When an intermediate in the formation of PtBrF5 and HF from PtF6 and HBr by vapor-phase protonolysis (triplet, whose only reacting bonds are the old Pt-F and the new H-F) is calculated with ωB97X-D3(BJ), the H-F distance (bond that the reaction forms) is 0.97 Å and the H-F Mayer bond order (bond that the reaction forms) is 0.83.

We ran ωB97X-D3(BJ) on the activated complex in the gas-phase protolytic reaction between RuF5 and HCl that yields RuClF4 and HF (quartet path) and found that its H-F distance (forming bond) is 1.32 Å and its H-F Mayer bond order (forming bond) is 0.28.

When the reactant complex of the gas-phase protolysis RhF6 + HCOOH → Rh(HCOO)F5 + HF (quartet) is calculated with ωB97X-D3(BJ), the H-F distance (bond that the reaction forms) is 1.06 Å and the H-F Mayer bond order (bond that the reaction forms) is 0.65.

We ran ωB97X-D3(BJ) on the TS for the gas-phase reaction RuOF4 + CH3CH(CH3)OH → RuO(CH3CH(CH3)O)F3 + HF, a protolysis (singlet path) and found that its H-F distance (forming bond) is 1.19 Å and its H-F Mayer bond order (forming bond) is 0.44.

We ran ωB97X-D3(BJ) on the activated complex in the gas-phase protolytic reaction between RhF6 and HCOOH that yields Rh(HCOO)F5 and HF (quartet path, step 1 of 3) and found that its H-F distance (bond that the reaction forms) is 2.09 Å and its H-F Mayer bond order (bond that the reaction forms) is 0.02.

We ran ωB97X-D3(BJ) on the initial complex formed between PtF6 and CH3CH2OH in the gas phase before protolytic cleavage to Pt(CH3CH2O)F5 and HF (triplet) and found that its H-F distance (bond that the reaction forms) is 1.18 Å and its H-F Mayer bond order (bond that the reaction forms) is 0.46.

We ran ωB97X-D3(BJ) on an intermediate in the formation of PtH2F4 and HF from PtHF5 and H2 by vapor-phase protonolysis (triplet, whose only reacting bonds are the old Pt-F and the new H-F) and found that its H-F distance (bond that the reaction forms) is 0.94 Å and its H-F Mayer bond order (bond that the reaction forms) is 0.92.

We ran ωB97X-D3(BJ) on the activated complex in the gas-phase protolytic reaction between IrF6 and PH3 that yields Ir(PH2)F5 and HF (quartet path, step 2 of 2) and found that its H-F distance (bond that the reaction forms) is 0.96 Å and its H-F Mayer bond order (bond that the reaction forms) is 0.85.